compound, space group, system, functional, remark, reduction in lattice thermal conductivity at 300 K [%], defect contribution to the thermal resistivity at 300 K [m K/kW]
4H-SiC, "P63mc, hexagonal", "Al at the C position (Al_C), 4H polytype, hexagonal (h) C site, charge -1, no free-carrier scattering, 1e20 defects/cm³, averaged over directions", r²SCAN + T-matrix and Boltzmann transport, this method missed its lab check on dopants that give free carriers; the defect's scattering is probably a little low, 52, 2.5